Computed values

calcium scandate (CaSc2O4) (space group Fd-3m) by r2SCAN → frequency of the lowest Γ-point optical mode (negative values denote imaginary frequencies) 158.0 1/cm, lattice thermal conductivity at 300 K, averaged over x, y and z 13.76 W/m·K, average κL at 300 K (isotopically pure) 13.81 W/m·K
AlAuO2 (space group Pna21) by PBEsol → frequency of the lowest Γ-point optical mode (negative values denote imaginary frequencies) 23.25 1/cm